crystal	symmetry	system	method	result
Rb3Sc3HfSe8	R-3m	-	r2SCAN+rVV10	rms displacement along one axis at 0 K (Rb) 0.052 Å; rms displacement along one axis at 0 K (Sc) 0.048 Å; rms displacement along one axis at 0 K (Hf) 0.035 Å; rms displacement along one axis at 0 K (Se) 0.042 Å
tetragonal TmAgTe2	-	conduction electrons	HSE06	Seebeck coefficient at 300 K (doping 1e+18 per cm³) -509 μV/K; Seebeck coefficient at 300 K (doping 1e+19 per cm³) -316 μV/K; Seebeck coefficient at 300 K (doping 1e+20 per cm³) -142 μV/K; Seebeck coefficient at 300 K (doping 1e+21 per cm³) -48 μV/K